Calculated properties

DFT (r2SCAN) predicts that O at the Σ5 (310)[001] symmetric tilt grain boundary in fcc Au (substituting for Au 0.8 Å from the boundary plane, one solute atom per 0.54 nm²) (remark: this method missed its lab check; may depend strongly on the coverage) has an E_seg vs. interstitial solute in bulk Au (E_seg < 0: segregation favored) of -0.46 eV.